α-quartz SiO₂ (P3₂21), C at an interstitial site (Cᵢ)
functional: G₀W₀@r²SCAN + r²SCAN relaxation energies
remark: a lower state may be missing; the host's gap may be too narrow; not converged with the cell's size; not checked against measurements
ε(2+/0) − Ev: 3.83 eV
ε(0/−) − Ev: 6.68 eV
ε(−/2−) − Ev: 8.11 eV

m-HfO₂, O-H pair (Oᵢ–Hᵢ), in its lowest form at each charge
functional: HSE
remark: the pair may not be bound; the supercell may bias an open shell's anisotropy; not checked against measurements
change in charged-state formation energy at EF = VBM, q = +2, hydrostatic ΔV/V = -1.5%: 163 meV
change in charged-state formation energy at EF = VBM, q = +2, hydrostatic ΔV/V = +1.5%: -184 meV
formation enthalpy change of the defect in charge state +2 with -2% equibiaxial strain in the (001) plane, Fermi energy at the valence-band edge: 121 meV
formation enthalpy change of the defect in charge state +2 with +2% equibiaxial strain in the (001) plane, Fermi energy at the valence-band edge: -190 meV
change in defect formation energy at -1% strain under uniaxial stress along [100], charge state +2, Fermi level at the VBM: 2 meV
change in defect formation energy at +1% strain under uniaxial stress along [100], charge state +2, Fermi level at the VBM: -7 meV

pristine MgO(100) after adsorption of 8.5 HBr/nm², removal of one surface atom as MgBr2(g), 1.41 nm² cell
functional: rev-vdW-DF2//r²SCAN+rVV10
remark: not checked against measurements; a rebuilt layer, which a real surface needn't reach; an upper bound
E_rem, lowest value among the sites found, any ligands sourced from the surface: 3.22 eV

Si-for-Ti substitution in a metal-insulator-metal structure (TiN(111) electrodes, orthorhombic Hf₀.₅Zr₀.₅O₂, 5.6 excess O per nm²), in the electrode's outer plane at interface 1, at a site bonded to 3 N + 3 O, 6.3×10¹³ per cm²
functional: LAK
remark: one site in one model; not checked against measurements
ΔEf at EF = EF(electrode), w.r.t. Si and hcp-Ti: 4.14 eV

RhAl (Pm-3m), W on Al's site
functional: r²SCAN
Ω_rel (supercell size: 216 sites): 7.1 Å³
nearest defect atom–Rh distance: 2.59 Å
net atomic charge of the W defect atom from Bader analysis: 0.99 e

clean (110) facet of W, reaction Hf(NMe2)4 → Hf(NMe2)3* + NMe2* (Hf(NMe2)4 = tetrakis(dimethylamido)hafnium) at a full inhibitor layer of pyrrole (bound by pyrrole → C4H4N* + ½ H2; 4.7 per nm²), less one molecule per cell,, 1.48 nm² cell, gas at 10 Pa
functional: transition-state theory on r²SCAN+rVV10
remark: not checked against measurements; with estimated vibrations
log10 of the prefactor of the reaction from the adsorbed state in s⁻¹ at 250 °C: 8.2
log k (base 10, k in s⁻¹) for the surface reaction from the adsorbed state at 250 °C: -6.7

amorphous Ga-Zn mixed oxide with a molar Ga-to-Zn ratio of 2:1, Zn atom (bonded to 4 O at 1.88 to 2.02 Å), defect-free, quenched sample 1
functional: LAK on r²SCAN geometries
remark: such values missed their lab check; a learned potential made the glass
⁶⁷Zn NMR quadrupolar coupling parameter C_Q: -22.0 MHz

H-covered Si(110), reaction Si3H8(g) + H* → Si2H5* + SiH4(g) (exchange with a surface group; the molecule's Si atom gives one of its own H atoms to the leaving group, and takes the surface's) at a surface Si atom, 1.25 nm² cell
functional: transition-state theory on ωB97M-V//r²SCAN+rVV10 with a CCSD(T) cluster correction
remark: not checked against measurements
log10 of the number of barrier crossings per second per free site from the gas at 1 Torr, 400 °C: -9.8
log10 of the number of barrier crossings per second per free site from the gas at 1 Torr, 600 °C: -7.2
log10 of the number of barrier crossings per second per free site from the gas at 1 Torr, 800 °C: -5.5
log10 of the number of barrier crossings per second per free site from the gas at 1 Torr, 1000 °C: -4.3
log10 of the rate coefficient in s⁻¹ for crossing the barrier out of the adsorbed state at 400 °C: -1.2
log10 of the rate coefficient in s⁻¹ for crossing the barrier out of the adsorbed state at 600 °C: 1.9

the gas-phase dissociation Nb(OEt) → Nb + OEt
functional: r²SCAN-D4//ωB97X-D3(BJ)
remark: not checked against measurements; a structure keeps a stray imaginary mode
BDE at 0 K: 4.05 eV

beta-Si₃N₄, Se substituting for N (SeN), 2c (on the threefold axis) N site, charge +1, no free-carrier scattering, 1e20 defects/cm³, averaged over directions
functional: r²SCAN + T-matrix and Boltzmann transport
remark: this method missed its lab check on dopants that give free carriers; the defect's scattering is probably a little low; this method makes the pure crystal's conductivity far too high; a defect's relative effect may be much too large
κL reduction at 300 K: 58 %

short-circuited metal-insulator-metal stack (metal: V(110), insulator: wurtzite AlN(0001)), 8 cation planes thick, bcc V strained to fit the film, abrupt single-domain model, planes counted from the interface that the polarization points away from
functional: r²SCAN+rVV10
remark: not checked against measurements
out-of-plane component of the cation–anion relative polar displacement for cation layer 7: 0.61 Å
out-of-plane component of the cation–anion relative polar displacement for cation layer 8: 0.64 Å

gas-phase reaction SiMe3(NMe2) → SiHMe3 + MeN=CH2
functional: ωB97M(2)//PBE0-D3(BJ)
remark: not checked against measurements
molar enthalpy of reaction, Δ_rH_m, at 298 K: 148.1 kJ/mol

gaseous C6H5I⁺, doublet, cation of: iodobenzene
functional: ωB97X-D3(BJ)
minimum stockholder (Hirshfeld) spin population summed over the atoms of one CH group: 0
max. Hirshfeld spin population per CH group: 0.24

amorphous indium zinc oxide (In:Zn = 1:1) with self-trapped holes forming a peroxide defect of charge +2, on atoms within a few Å of an O site at the top of the valence band, originally bonded to Zn at 1.97 Å, Zn at 2.05 Å, In at 2.15 Å, In at 2.19 Å
functional: r²SCAN
remark: a learned potential made the glass; not checked against measurements, and a related check on crystals missed; a single hole may be bound too weakly; one site in one model; includes a lasting rearrangement of the glass; a lower form of another sort isn't counted
Ec − ε(2+/+): 0.58 eV
ε(2+/+) − Ev: 0.42 eV

electron-impact dissociative attachment of PO(OH)₂ gas forming P(OH)₂ and O⁻
functional: PBE0-D3(BJ)//ωB97X-D3(BJ)
remark: not checked against measurements
0 K thermochemical threshold energy: 3.98 eV

H-covered AlN(000-1) surface, reaction H(g) + H* → H2(g) (abstraction by a radical) at a surface N atom, H on three top atoms in four, 1.00 nm² cell
functional: HSE06-D3(BJ)//r²SCAN+rVV10
remark: not checked against measurements
adsorption energy before reaction (negative if bound): -0.01 eV
reaction energy after desorption of the gaseous product, relative to the separated reactants: 0.32 eV
reaction energy ΔE, separated reactants → adsorbed products (before desorption): 0.23 eV
desorption energy of the gaseous product: 0.09 eV

Ca3Cu2Al7 (R-3m), r2SCAN structure
functional: HSE
ρ₀λ product along a (constant mean free path approximation): 13.4 ×10⁻¹⁶ Ω m²
resistivity–mean free path product for transport along c, constant-λ approximation: 24.9 ×10⁻¹⁶ Ω m²
ρλ (constant λ, from direction-averaged σ): 15.8 ×10⁻¹⁶ Ω m²

process e⁻ + Mo(CO)(PH₃) → Mo(CO)⁻ + PH₃ (DEA, gas phase)
functional: ωB97M-V//ωB97X-D3(BJ)
remark: not checked against measurements; a ground state's spin is unsure; spin-contaminated; the neutral has a lower form
0 K thermochemical threshold energy: 0.15 eV

hcp Co (P63/mmc), Fe on Co's site
functional: RPBE
on-site magnetic moment of the solute: 2.6 μB
change in total magnetic moment due to the defect: 0.9 μB

AlCl3 adsorbed on Al/Co-terminated CoAl(110)
functional: detailed balance with unit sticking on optB88-vdW//rev-vdW-DF2
remark: the same calculation in rev-vdW-DF2 missed its lab check on binding energies; some starts fell apart, so it may be short-lived
log10(kd/s⁻¹) for desorption at 200 °C: -4.0
log10(kd/s⁻¹) for desorption at 300 °C: -0.5
log10(kd/s⁻¹) for desorption at 400 °C: 1.9

polar Pca2₁ phase of ZrO₂ with 6.25 cat.% Ba and 6.25 cat.% W, stress-free, one quasi-random Zr28Ba2W2O64 cell, single domain, axis 1 the long one and 3 along the polarization as counted from fluorite
functional: r²SCAN
remark: not checked against measurements; the polar phase is strongly distorted; functionals disagree widely
thin-film piezoelectric coefficient d33,f along c, substrate-clamped: -18.64 pm/V

amorphous-phase InGaZnO₄, O atom (bonded to 1 Ga and 3 Zn; 3.14 Å from the defect) at an O vacancy (charge +2; the missing O was bonded to 1 Ga and 3 Zn; nearest metals Zn at 2.1 Å, Zn at 2.1 Å, Ga at 2.1 Å, Zn at 2.3 Å and Ga at 3.1 Å)
functional: LAK on r²SCAN geometries
remark: such values missed their lab check; a learned potential made the glass
nuclear quadrupole coupling constant C_Q of ¹⁷O: 1.80 MHz

bixbyite In₂O₃, Os substituting for In (OsIn), in its lowest form at each charge
functional: DD-r²SCAN
remark: the supercell may bias an open shell's anisotropy; not checked against measurements
lowest principal value of the elastic dipole tensor for q = +3, EF = E_VBM (positive = expansive): -0.5 eV
middle of the three eigenvalues of the elastic dipole P, charge state q = +3, Fermi level pinned at the VBM, P > 0 for expansion: -0.1 eV
largest eigenvalue of the defect force-dipole tensor at charge +3, with the Fermi level at the valence band edge (positive when the defect expands the lattice): 1.5 eV

orthorhombic La₃Ni₄Si₄ (Immm), r2SCAN structure, axes a < b < c
functional: r²SCAN
ballistic conductance per unit area across the (001) plane: 0.339 ×10¹⁵ S/m²
ballistic conductance per unit area across the (100) plane: 0.556 ×10¹⁵ S/m²
ballistic conductance per unit area across the (010) plane: 0.482 ×10¹⁵ S/m²
ballistic conductance per unit area across the (110) plane: 0.512 ×10¹⁵ S/m²
ballistic conductance per unit area across the (101) plane: 0.552 ×10¹⁵ S/m²
ballistic conductance per unit area across the (011) plane: 0.482 ×10¹⁵ S/m²

electron-impact fragmentation of free [NbF₅]2 into the NbF₅⁺ cation and the NbF₅⁻ anion
functional: B2GP-PLYP-D3(BJ)//ωB97X-D3(BJ)
remark: not checked against measurements
0 K thermochemical threshold energy: 12.46 eV

Hf₀.₅Zr₀.₅O₂/SiO₂ (IL)/Si(001), O atom (bonded to 3 Zr at 2.12 to 2.35 Å and 1 Hf at 2.19 Å; 4.0 Å into the amorphous Hf0.5Zr0.5O2 from the SiO2/Hf0.5Zr0.5O2 interface nearest the channel's upper face) in a stack
functional: PBEsol ΔSCF on HSE06 geometries
remark: atoms' shifts narrowly missed their lab check; one small model of the interface; a final state kept from drawing electrons into an empty level; includes this model's interface dipole
O 1s photoelectron peak shift in binding energy, zeroed at the mean line within the amorphous SiO₂ film on the channel's upper side: -1.49 eV
initial-state (IS) core-level shift ΔEIS of O 1s, with the mean binding energy inside the amorphous SiO₂ on the channel's top face taken as zero: -0.07 eV
final-state (FS) part of the oxygen 1s photoemission shift, measured from the average line inside the amorphous SiO₂ atop the channel: -1.42 eV

F-adsorbed Al(111) (θ = 10.9 F/nm², initially adsorbate-free surface), 0.83 nm² cell
functional: r²SCAN+rVV10
remark: a rebuilt layer, which a real surface needn't reach
average Bader atomic charge before the modification, for lifted surface Al bonded to 5 of the added F: 0.01 e
mean Bader charge on the modified surface, lifted Al bonded to 5 added F: 2.64 e

perovskite-type SrTiO₃/CaHfO₃ superlattice with (111) interfaces, 3 and 1 cation planes in turn, stress-free, space group R3, pseudocubic axes a ≤ b ≤ c, single domain at 0 K and fixed strain
functional: GGA-PBEsol
remark: the same calculation in r2SCAN+rVV10 missed its lab check; the cell is polar, so this may be a frozen ferroelectric's response; omits the quantum motion that keeps real SrTiO3 non-polar
out-of-plane dielectric constant between fields of ±1 MV/cm: 65.7
polarization induced by 1 MV/cm (normal to the layers, in the stiffer sense): 4.95 μC/cm²
energy density stored at 1 MV/cm (normal to the layers, in the stiffer sense): 2.38 J/cm³
polarization induced by 1 MV/cm (normal to the layers, in the softer sense): 6.51 μC/cm²
energy density stored at 1 MV/cm (normal to the layers, in the softer sense): 3.44 J/cm³

the reaction Mo(N(CH3)2)4* → Mo(CH3NCH2)(N(CH3)2)3* + H* on Mo(110) precovered with 14.3 Si per nm², 1.75 nm² cell
functional: optB88-vdW//rev-vdW-DF2
remark: the same calculation in rev-vdW-DF2 missed its lab check on clean surfaces' barriers; includes a transfer of charge that depends on the cell, and is probably overstated
forward activation barrier from the adsorbed reactant: 0.67 eV

AbA-BcB-stacked parallel H-MoTe₂ bilayer, under a vertical pressure of 8 GPa, sites lettered from the bottom, anions in capitals
functional: rev-vdW-DF2 with spin-orbit coupling
remark: not checked against measurements
valence-band maximum (VBM) at Γ vs. vacuum above the slab: -4.424 eV
share of the VBM partial charge density in layer 1 from the bottom: 47 %
share of the VBM partial charge density in layer 2 from the bottom: 53 %
conduction band minimum at K relative to the top vacuum level: -4.188 eV
share of the CBM partial charge density in layer 1 from the bottom: 99 %
share of the CBM partial charge density in layer 2 from the bottom: 1 %

orthorhombic HfSi (Pnma), O substituting for Si in an off-center position
functional: RPBE
remark: not checked against measurements
formation energy relative to the most stable O site in the extreme Hf-rich limit, where a native defect has zero formation energy: 0.00 eV
formation energy relative to the most stable O site in the extreme Si-rich limit, where a native defect has zero formation energy: 1.26 eV
formation energy relative to the most stable O site, at the midpoint of the chemical potential range: 0.00 eV

HfZrO4 (P-1), Si on O's site, an ordered alloy, on the 2i site with 1 Hf + 2 Zr + 1 O neighbours at a mean 2.20 Å
functional: G₀W₀@r²SCAN + r²SCAN relaxation energies
remark: the host's gap may be too narrow; not converged with the cell's size; not checked against measurements
ε(2+/0) − Ev: 4.36 eV
ε(0/2−) − Ev: 4.77 eV